Computed values

We ran PBEsol on Pb₂SnZn₃Co₆ (space group Immm, #71) and found that its density of states within about 0.4 eV of the Fermi energy is 0.736 states/eV per atom, its degree of spin polarisation around EF is 3.06 %, its G_Hill is 33.56 GPa, its Hill Young's modulus EH is 94.11 GPa, its highest zone-center phonon frequency of the computed cell is 234.7 1/cm and its largest local magnetic moment (spin contribution) is 0.323 Bohr magnetons.
We ran AM05 on NbTa₅C₂N₄ (space group Amm2, #38) and found that its density of states within about 0.4 eV of the Fermi energy is 0.245 states/eV per atom.
We ran LDA on MoNbTi₆C₄ (space group R3m, #160) and found that its density of states within about 0.4 eV of the Fermi energy is 0.712 states/eV per atom.
We ran vdW-DF on Ga₂Mg₆Ca₃Sr (space group R3m, #160) and found that its density of states within about 0.4 eV of the Fermi energy is 0.644 states/eV per atom.
When Al₂CdW (space group I4/mmm, #139) is calculated with r2SCAN+SOC, the density of states within about 0.4 eV of the Fermi energy is 0.125 states/eV per atom.
When Ge₃Sb₂S₆ (space group R3m, #160) is calculated with HSE06, the density of states within about 0.4 eV of the Fermi energy is 0.128 states/eV per atom.
We ran LDA (VWN) on NbHf₂Se₆ (space group R3̄, #148) and found that its density of states within about 0.4 eV of the Fermi energy is 0.466 states/eV per atom.
We ran PBEsol on Zn₄Ag₂Au₄SrBa (space group C2/m, #12) and found that its density of states within about 0.4 eV of the Fermi energy is 0.358 states/eV per atom, its G_Hill is 26.10 GPa, its Hill Young's modulus EH is 69.76 GPa, its highest zone-center phonon frequency of the computed cell is 183.4 1/cm, its energy of mixing ΔE_mix (reference states: SrAu₂AgZn₂ and BaAu₂AgZn₂, both in space group P3̄m1) is 3.848 meV/atom and its ν_VRH is 0.336.
We ran PBEsol on BiSn₃Cd₂Au₄Sb₂ (space group I4̄2m, #121) (remark: doubtful) and found that its density of states within about 0.4 eV of the Fermi energy is 0.375 states/eV per atom.
When IrRuEuGe₂ (space group F222, #22) is calculated with AM05+U, the density of states within about 0.4 eV of the Fermi energy is 0.496 states/eV per atom, the degree of spin polarisation around EF is 13.72 % and the largest local magnetic moment (spin contribution) is 6.713 Bohr magnetons.
When GaCdIr₂ (space group Cmmm, #65) is calculated with rev-vdW-DF2, the density of states within about 0.4 eV of the Fermi energy is 0.442 states/eV per atom.
We ran vdW-DF-cx on Ir2AgAuSn8 (space group I4/mmm) (+2.25% shear strain between [001] and [100]) and found that its density of states within about 0.4 eV of the Fermi energy is 0.443 states/eV per atom.